compound  case  theory  remark  mean initial-state chemical shift in O 1s binding energy with respect to the same sites in the defect-free host [eV]
amorphous In-Zn oxide (In:Zn = 2:1)  15 non-hydroxyl O atoms (those within 4 Å of the defect) at two interstitial H from a split H2 (charge 0; as one H on metal and a hydroxyl; the metals nearest to either H are Zn at 1.6 Å, Zn at 2.4 Å, In at 2.5 Å, Zn at 2.6 Å and In at 2.7 Å)  r2SCAN  not checked against measurements; a learned potential made the glass  -0.03